According to PBE0-D3(BJ)//ωB97X-D3(BJ), the gas-phase dissociative ionization e⁻ + ZnMe(OPh) → Zn(OPh)⁺ + CH3 + 2 e⁻ (remark: not checked against measurements; a ground state's spin is unsure) has an Eth (thermochemical, 0 K) of 10.61 eV.

At the HSE06 on r2SCAN geometries level, a Zn atom (bonded to 4 O; 3.11 Å from the defect) at an O vacancy (charge 0; the missing O was bonded to 3 Ga; nearest metals Ga at 1.6 Å, Ga at 1.7 Å, Ga at 2.4 Å, Ga at 2.8 Å and Zn at 3.1 Å) in amorphous oxide of Ga and Zn in the atomic ratio 2:1 (remark: such values missed their lab check; a learned potential made the glass; includes a lasting rearrangement of the glass) shows a ⁶⁷Zn quadrupolar coupling constant C_Q of -20.5 MHz.

According to RPBE on r2SCAN geometries, Al diffusing by the vacancy mechanism in niobium nitride Nb₄N₃ in I4/mmm (occupying the Nb lattice site, associated with a missing Nb atom) (remark: not checked against measurements) has an Eb(solute–vacancy), with Eb > 0 for attraction of 0.16 eV.

According to DFT-PBEsol, the surface step with line direction [011] on the (100) plane of titanium(III) nitride (TiN) in Fm-3m (stepped (7 -1 1) surface, 10.4 Å terraces separated by unreconstructed monolayer-high steps, edge termination favored by PBEsol at the middle of the chemical potential range, least coordinated site N with 3 neighbors, 0.5 N atoms per period above the bulk-plus-terrace count, mean value for N atoms having 5 neighbors in a 2.53 Å radius) has a z − z_bulk (z along the outward normal of the vicinal surface) of 0.02 Å and an average bond length change relative to bulk of 0.1 %.

At the HSE06 on r2SCAN+rVV10 geometries level, an interstitial O at the 180° domain wall on (010) in polar orthorhombic (Pca21) Hf0.5Zr0.5O2 (wall: locally Pbca with tetragonal pattern reversed and polar layers in register, cation order: alternating planes along c, charge: -2, defect position: (0, 0, 0.5) in nonpolar parent cell, wall area per defect: 53 Å²) (remark: not checked against measurements; the defect partly reverses its neighbours; the defect changes its form as the wall passes; uncorrected for its images' field, which can attract the wall) shows an abs(ΔE) between the two domains of 0.001 eV.

According to HSE06 on r2SCAN geometries, an In atom (bonded to 6 O; 3.24 Å from the defect) at an O vacancy (charge 0; the missing O was bonded to 3 In; nearest metals In at 1.7 Å, In at 1.8 Å, In at 2.2 Å, In at 3.2 Å and Ga at 3.6 Å) in amorphous 3:1:1 indium-gallium-zinc oxide (remark: such values missed their lab check, which had only other elements; a learned potential made the glass) has a ¹¹⁵In quadrupole coupling C_Q (eQV_zz/h) of 218 MHz.

At the DFT-r2SCAN level, an In atom (neighbours O at 2.06, 2.09, 2.10 and 2.18 Å; nearest metal In at 3.20 Å; 2.05 Å from the defect) at an O vacancy (charge +1; the missing O was bonded to 3 In; nearest metals In at 1.7 Å, In at 2.1 Å, In at 2.7 Å, In at 3.0 Å and In at 3.5 Å) in amorphous In-Ga-Zn oxide (In:Ga:Zn = 10:1:1) (remark: a learned potential made the glass; the structure isn't a minimum in HSE06; this form is never the stable one in HSE06) shows a s-orbital spin population in the atom's PAW sphere of 0.012 electrons, a spin-up minus spin-down p occupancy of the atom's PAW sphere of 0.030 electrons and a local d spin magnetization in the PAW sphere of 0.013 electrons.

At the DFT-r2SCAN level, Zr diffusing by the vacancy mechanism in titanium trialuminide (TiAl₃) in I4/mmm (occupying the Al lattice site, associated with a missing Al atom) shows a magnetic moment of Zr at the transition state of 0.04 μB, a V_rel (saddle point) of 11.2 Å3, a d_min(Zr-Al) at the TS of 2.69 Å and a d_min(Zr-Ti) at the TS of 2.82 Å.

According to DFT-HSE06, C substituting for O in rutile tin(IV) oxide (net charge +4, off-centre C in the optimised geometry, akin to an interstitial with an adjacent vacancy) has a C–O distance for the 3 nearest O atoms among the neighbors of C and of its initial site of 1.29 Å, a d(C–O) for the 4th closest O atom among the neighbours of C and of its initial site of 2.58 Å, a shortest C–Sn distance among the neighbors of C and of its initial site of 2.73 Å, a C–Sn distance for the 2nd nearest Sn atom among the neighbors of C and of its initial site of 3.65 Å and an interatomic distance from C to its 3rd nearest Sn among the neighbours of C and of its original site of 5.04 Å.

At the r2SCAN+rVV10 level, the short-circuited Cu(111)/Pca2_1-Hf₀.₅Zr₀.₅O₂(001)/Cu(111) heterostructure (8 cation planes thick, ordered alloy, fcc Cu strained to fit the film, abrupt single-domain model, polarization counted from cubic fluorite, at the interface that the polarization points toward) (remark: not checked against measurements; the film reconstructed here) shows an interfacial O–Cu contact density (O in the film, Cu in the electrode) of 5.0 per nm², a shortest O(film)–Cu(electrode) distance of 2.15 Å, an average O–Cu contact length (O in the film, Cu in the electrode) of 2.25 Å, an interfacial Hf–Cu contact density (Hf in the film, Cu in the electrode) of 15.1 per nm², a shortest Hf(film)–Cu(electrode) distance of 2.75 Å and an average Hf–Cu contact length (Hf in the film, Cu in the electrode) of 3.14 Å.

According to r2SCAN+rVV10, a C atom (in C4MoO4; bonded to O and Mo, and to Rh of the surface) of reacted Mo(CO)6 (split into C4MoO4 (on Rh) and 2 × CO (on Rh)) on pristine Rh(111) (adsorbed at an areal density of 1.01/nm²) (remark: other products may be lower) has a d(C–O) of 1.17 Å, a d(C–Mo) of 1.99 Å, a r(C_ads–Rh_surf) of 2.31 Å and a Δz above the uppermost heavy atom of the adsorbate-free surface of 2.3 Å.

According to rev-vdW-DF2//r2SCAN+rVV10, the reaction O-[C5H13O2Si]* + MoCl5 → O-MoCl4* + [C5H13O2Si]Cl* at a full inhibitor layer of trimethoxy(propyl)silane (bound by Si(nPr)(OMe)3 + H* → SiC5H13O2* + CH4O; 2.0 per nm²), less one molecule per cell, on a-TiO₂ slab with 4.1 surface OH per nm² (A = 1.46 nm² per cell) (remark: not checked against measurements; one patch of a glass that a learned potential made) has a reaction energy before product desorption, relative to the separated reactants of -1.06 eV.